Calculations on Pd<sub>5</sub>HgAs [P4/mmm] with PBEsol + spin-orbit coupling yield a phonon-limited resistivity at 300 K of 9.1 μΩ cm.

Calculations on Mg<sub>2</sub>ZnP<sub>2</sub> [P3m1] with DFT-r2SCAN yield a highest polar longitudinal frequency of 408 cm-1.

With r²SCAN+U and HSE06, we obtain for Na2Ni(SO4)2·4H2O [P21/c] a static dielectric constant of 5.5.

Calculations on Na<sub>6</sub>ZnS<sub>4</sub> [P6<sub>3</sub>mc] with DFT-r2SCAN yield a strongest infrared line of 206 cm-1, a strongest infrared line's intensity of 616 km/mol, a total infrared intensity of 2399 km/mol and a highest polar longitudinal frequency of 327 cm-1.

With r²SCAN+U and HSE06, we obtain for SrCaNiWO<sub>6</sub> [Pc] an elastic constant (C44) of 87.2 GPa, an elastic constant (C55) of 81.0 GPa, an elastic constant (C66) of 67.8 GPa, an elastic constant (C15) of 2.7 GPa, an elastic constant (C25) of -2.8 GPa and an elastic constant (C35) of 3.9 GPa.

Calculations on CsSn [P-43n] with DFT-r2SCAN yield a vibrational free energy (50 K) of 9 meV/atom, a vibrational free energy (100 K) of -4 meV/atom, a vibrational free energy (200 K) of -46 meV/atom, a vibrational free energy (298 K) of -100 meV/atom, a vibrational free energy (600 K) of -310 meV/atom and a vibrational free energy (1000 K) of -649 meV/atom.

With r²SCAN + spin-orbit coupling, we obtain for negative charge carriers (e⁻) in monoclinic As<sub>2</sub>Se<sub>3</sub> a Seebeck coefficient at 300 K (doping 1e+18 per cm³) of -617 μV/K, a Seebeck coefficient at 300 K (doping 1e+19 per cm³) of -419 μV/K, a Seebeck coefficient at 300 K (doping 1e+20 per cm³) of -226 μV/K and a Seebeck coefficient at 300 K (doping 1e+21 per cm³) of -61 μV/K.

With PBEsol on HSE06 bands, we obtain for p-type carriers in orthorhombic GeS a density of states mass of all valleys at 300 K of 1.2 m_e, an effective density of states at 300 K of 3.1 ×10¹⁹ per cm³, a modelled Seebeck coefficient at 1e18 per cm3 at 300 K of 470 μV/K, a modelled highest power factor at 300 K of 2.5 μW/(cm K²), an electronic permittivity of 10.8 and a static permittivity of 18.7.

Calculations on RbZn4P3 [P4/mmm] with DFT-HSE06 yield an electronic permittivity of 7.96, a refractive index of 2.82, a birefringence of 0.520, a reflectance below the gap of 0.227 and an electronic polarisability of 27.5 Å³ per formula unit.

With r²SCAN and HSE06, we obtain for CsAgAlF<sub>6</sub> [Pnma] (remark: has imaginary modes) an electronic permittivity of 2.46, a refractive index of 1.57, a birefringence of 0.181, a reflectance below the gap of 0.049, an electronic polarisability of 10.7 Å³ per formula unit and a highest polar longitudinal frequency of 672 cm-1.

With r²SCAN+rVV10 and r²SCAN, we obtain for BaTeS<sub>3</sub> [Pna2<sub>1</sub>] a strongest infrared line of 311 cm-1, a strongest infrared line's intensity of 404 km/mol, a total infrared intensity of 1822 km/mol and a highest polar longitudinal frequency of 371 cm-1.

Calculations on p-type carriers in double perovskite Ba<sub>2</sub>YTaO<sub>6</sub> [Fm-3m] with HSE06 + spin-orbit coupling yield a Seebeck coefficient at 600 K (doping 1e+18 per cm³) of 816 μV/K, a Seebeck coefficient at 600 K (doping 1e+19 per cm³) of 618 μV/K, a Seebeck coefficient at 600 K (doping 1e+20 per cm³) of 419 μV/K and a Seebeck coefficient at 600 K (doping 1e+21 per cm³) of 223 μV/K.

Calculations on RbFe2S3 [Cmcm] with DFT-r2SCAN yield an energy above hull of 0.0 meV/atom, a cohesive energy of 4.09 eV/atom and a density of 3.35 g/cm³.

Calculations on p-type carriers in LaMg<sub>2</sub>TaN<sub>4</sub> [Pmn2<sub>1</sub>] with HSE06 + spin-orbit coupling yield a Seebeck coefficient at 900 K (doping 1e+18 per cm³) of 780 μV/K, a Seebeck coefficient at 900 K (doping 1e+19 per cm³) of 582 μV/K, a Seebeck coefficient at 900 K (doping 1e+20 per cm³) of 384 μV/K and a Seebeck coefficient at 900 K (doping 1e+21 per cm³) of 195 μV/K.

With r²SCAN+rVV10 and r²SCAN, we obtain for TlSrPS<sub>4</sub> [Pnma] a strongest infrared line of 567 cm-1, a strongest infrared line's intensity of 440 km/mol, a total infrared intensity of 2035 km/mol and a highest polar longitudinal frequency of 590 cm-1.

Calculations on CuAlCl<sub>4</sub> [P-42c] (300 K) with DFT-r2SCAN yield a frequency below which heat is carried (50%) of 25 cm-1 and a frequency below which heat is carried (90%) of 52 cm-1.